First-principles data

| Compound | Case | Method | Remark | Result |
|---|---|---|---|---|
| nitrogen substituting for oxygen together with added hydrogen near the amorphous Al2O3/amorphous InGaZnO4 interface | 6.6 angstroms inside the InGaZnO4 (amorphous) from interface 2 | HSE06 | one site in one model; the glass itself may hold the carrier; the passivant doesn't stay bonded at the defect; includes a wider rearrangement of the stack; an unsure charge correction; its depth differs with its charge; this method missed its lab check | defect level (+6/0) above EV of a-InGaZnO4 1.93 eV |
| carbon substituting for oxygen together with added fluorine near the amorphous SiO2/amorphous InGaZnO4 interface | 1.7 angstroms inside the InGaZnO4 (amorphous) from interface 1 | TASK | one site in one model; a metastable level in HSE06; the passivant doesn't stay bonded at the defect; includes a wider rearrangement of the stack; the same calculation in HSE06 missed its lab check | defect level (+1/0) above EV of a-InGaZnO4 1.33 eV |